Calculated properties

r²SCAN run on amorphous In-Ga oxide (In:Ga = 1:2), In atom (bonded to 6 O; 3.63 Å from the defect) at interstitial H (charge -1; as H on metal; nearest metals In at 1.9 Å, In at 2.0 Å, Ga at 3.2 Å, Ga at 3.2 Å and In at 3.5 Å) (remark: not checked against measurements; a learned potential made the glass; usually not the lowest form at this charge; includes a lasting rearrangement of the glass; without the cell's charged background, about 0.2 eV higher per unit of positive charge; with the core hole its sign may differ) finished: initial-state In 1s core-level binding energy shift relative to the In average in the defect-free film = 0.10 eV, In 1s binding energy shift without final-state effects, relative to the same atom in the absence of the defect = 0.09 eV
HSE06 on r2SCAN geometries run on amorphous In-Ga mixed oxide with a molar In-to-Ga ratio of 3:1, O atom (bonded to 1 In and 2 Ga; 3.34 Å from the defect) at an O vacancy (charge 0; the missing O was bonded to 3 In and 1 Ga; nearest metals In at 1.5 Å, In at 2.4 Å, Ga at 2.5 Å, In at 2.6 Å and In at 2.8 Å) (remark: such values missed their lab check; a learned potential made the glass; it may ionize in a larger cell; includes a lasting rearrangement of the glass) finished: ¹⁷O C_Q = 5.87 MHz